DFT results

Task: estimate the SevenNet-0 (machine-learned potential) result for a (100)-oriented RhIrO4 surface [Cmmm] (t_film = 9.6 Å).
Answer: surface energy σ 1.0 J/m^2

Task: estimate the LDA result for a (110)-oriented B2 iron rhodium surface [Pm-3m] (t_film = 4.2 Å) (remark: doubtful: it includes the strain energy of another functional's geometry).
Answer: surface energy σ 2.4 J/m^2

Q: What does rev-vdW-DF2 give for the (100) surface of Si5C2Ge3 [I-4m2] (5.4 Å film) (remark: doubtful: it includes the strain energy of another functional's geometry)?
A: The surface energy σ is 1.2 J/m^2.

Q: What does PBEsol give for the (111) surface of L12 NbZn3 [Pm-3m] (4.5 Å film) (remark: doubtful: it includes the strain energy of another functional's geometry)?
A: The surface energy σ is 1.8 J/m^2.

Task: estimate the PBE+D3(BJ) result for a (11-20)-oriented InAlO3 surface [R3c] (t_film = 10.3 Å) (remark: doubtful: it includes the strain energy of another functional's geometry).
Answer: surface energy σ 1.6 J/m^2

Q: What does PBEsol give for the (11-20) surface of Ca2NI [R-3m] (3.8 Å film)?
A: The surface energy σ is 0.4 J/m^2.

Q: What does optB86b-vdW give for a (10-10)-oriented hcp strontium surface [P63/mmc] (t_film = 3.6 Å) (remark: doubtful: it includes the strain energy of another functional's geometry)?
A: The surface energy σ is 0.4 J/m^2.

Task: estimate the PBEsol result for a (11-20)-oriented MgZnS2 surface [R3m] (t_film = 3.9 Å).
Answer: surface energy σ 0.5 J/m^2